First-principles data

- SrCuNiAs<sub>2</sub> (F222): PBE+D2 density of states within about 0.4 eV of the Fermi level 0.469 states/eV per atom
- Ta4NbC5 (C2/m), W substituting for Ta (site 2 of 2), 1 in 12: PBEsol density of states within about 0.4 eV of the Fermi level 0.332 states/eV per atom
- TaSiC<sub>2</sub> (P3m1): PBE density of states within about 0.4 eV of the Fermi level 0.257 states/eV per atom
- Y<sub>3</sub>Sc<sub>3</sub>FeSb<sub>2</sub> (Amm2): LDA density of states within about 0.4 eV of the Fermi level 0.988 states/eV per atom
- TaSiAs (P4/nmm), point defect Ge<sub>Si</sub>, sublattice concentration 1/8: PBEsol density of states within about 0.4 eV of the Fermi level 0.243 states/eV per atom
- HfVSi (P4/nmm), point defect Al<sub>Si</sub>, sublattice concentration 1/8: AM05 density of states within about 0.4 eV of the Fermi level 0.523 states/eV per atom
- Pd<sub>2</sub>PtCo<sub>3</sub>O<sub>6</sub> (C2/m): LDA density of states within about 0.4 eV of the Fermi level 0.282 states/eV per atom, energy of mixing from PdCoO2 and PtCoO2 in the R-3m structure 1.844 meV/atom
- IrCuAl<sub>4</sub> (R-3m), neutral point defect V<sub>Cu</sub>, 24-atom supercell: r²SCAN density of states within about 0.4 eV of the Fermi level 0.349 states/eV per atom
- IrPdGe (P4/nmm), neutral point defect V<sub>Ir</sub>, 24-atom supercell: PBEsol density of states within about 0.4 eV of the Fermi level 0.646 states/eV per atom
- AlIn<sub>2</sub>GaTe<sub>3</sub>Se (Immm): optB86b-vdW density of states within about 0.4 eV of the Fermi level 0.387 states/eV per atom
- Ca<sub>3</sub>La<sub>3</sub>Pb<sub>2</sub> (R-3m): r²SCAN+SOC density of states within about 0.4 eV of the Fermi level 0.765 states/eV per atom
- AgSnSe<sub>2</sub> (R-3m): PBE density of states within about 0.4 eV of the Fermi level 0.284 states/eV per atom